crystal, case, method, remark, equilibrium defect charge state across the full band gap of Si0.5Ge0.5 [e]
N on Si's site with added H near the interface of pseudomorphic Si0.5Ge0.5 on Si(001), 3.1 Å on the silicon side of interface no. 1, r2SCAN, one site in one model; shallow levels aren't counted, 0.00